First-principles data

* OsTe2 (space group Pa-3), element: Te: r2SCAN+rVV10, harmonic min ω_opt(Γ) (r2SCAN, < 0 if imaginary) 103 1/cm, maximum Γ-point phonon frequency ω_max (r²SCAN, no non-analytic term correction) 210 1/cm, min. cell-doubling phonon freq. (r2SCAN, imaginary as negative) 68 1/cm, max. imag. phonon freq. (r2SCAN, listed as negative, 0 if none) 0 1/cm, max. phonon freq. (r2SCAN) 220 1/cm, mean vibrational frequency from the r²SCAN functional 161 1/cm
* Sr2AlSbO6 (space group R-3), element: Sb: r2SCAN, harmonic min ω_opt(Γ) (r2SCAN, < 0 if imaginary) 23 1/cm, maximum Γ-point phonon frequency ω_max (r²SCAN, no non-analytic term correction) 817 1/cm, min. cell-doubling phonon freq. (r2SCAN, imaginary as negative) 79 1/cm, max. imag. phonon freq. (r2SCAN, listed as negative, 0 if none) 0 1/cm, max. phonon freq. (r2SCAN) 817 1/cm, mean vibrational frequency from the r²SCAN functional 348 1/cm
* AcNaPo2 (space group #166), element: Na: r2SCAN, harmonic min ω_opt(Γ) (r2SCAN, < 0 if imaginary) 65 1/cm, maximum Γ-point phonon frequency ω_max (r²SCAN, no non-analytic term correction) 131 1/cm, min. cell-doubling phonon freq. (r2SCAN, imaginary as negative) 21 1/cm, max. imag. phonon freq. (r2SCAN, listed as negative, 0 if none) 0 1/cm, max. phonon freq. (r2SCAN) 149 1/cm, mean vibrational frequency from the r²SCAN functional 77 1/cm
* AuSc2 (space group #62), element: Au: r2SCAN, harmonic min ω_opt(Γ) (r2SCAN, < 0 if imaginary) 61 1/cm, maximum Γ-point phonon frequency ω_max (r²SCAN, no non-analytic term correction) 256 1/cm, min. cell-doubling phonon freq. (r2SCAN, imaginary as negative) 34 1/cm, max. imag. phonon freq. (r2SCAN, listed as negative, 0 if none) 0 1/cm, max. phonon freq. (r2SCAN) 260 1/cm, mean vibrational frequency from the r²SCAN functional 153 1/cm
* tetragonal BiOI: r2SCAN+rVV10, harmonic min ω_opt(Γ) (r2SCAN, < 0 if imaginary) 46 1/cm, maximum Γ-point phonon frequency ω_max (r²SCAN, no non-analytic term correction) 448 1/cm, min. cell-doubling phonon freq. (r2SCAN, imaginary as negative) 15 1/cm, max. imag. phonon freq. (r2SCAN, listed as negative, 0 if none) 0 1/cm, max. phonon freq. (r2SCAN) 497 1/cm, mean vibrational frequency from the r²SCAN functional 174 1/cm
* Li5I2Br3 (space group #139): r2SCAN+D4, harmonic min ω_opt(Γ) (r2SCAN, < 0 if imaginary) 40 1/cm, maximum Γ-point phonon frequency ω_max (r²SCAN, no non-analytic term correction) 319 1/cm, min. cell-doubling phonon freq. (r2SCAN, imaginary as negative) 23 1/cm, max. imag. phonon freq. (r2SCAN, listed as negative, 0 if none) 0 1/cm, max. phonon freq. (r2SCAN) 365 1/cm, mean vibrational frequency from the r²SCAN functional 137 1/cm
* SnPbCa2Se4 (space group #65): r2SCAN+rVV10, harmonic min ω_opt(Γ) (r2SCAN, < 0 if imaginary) 48 1/cm, maximum Γ-point phonon frequency ω_max (r²SCAN, no non-analytic term correction) 215 1/cm, min. cell-doubling phonon freq. (r2SCAN, imaginary as negative) 36 1/cm, max. imag. phonon freq. (r2SCAN, listed as negative, 0 if none) 0 1/cm, max. phonon freq. (r2SCAN) 215 1/cm, mean vibrational frequency from the r²SCAN functional 117 1/cm
* MgHoO3 (space group #62), element: O: r2SCAN, harmonic min ω_opt(Γ) (r2SCAN, < 0 if imaginary) 61 1/cm, maximum Γ-point phonon frequency ω_max (r²SCAN, no non-analytic term correction) 588 1/cm, min. cell-doubling phonon freq. (r2SCAN, imaginary as negative) 54 1/cm, max. imag. phonon freq. (r2SCAN, listed as negative, 0 if none) 0 1/cm, max. phonon freq. (r2SCAN) 600 1/cm, mean vibrational frequency from the r²SCAN functional 314 1/cm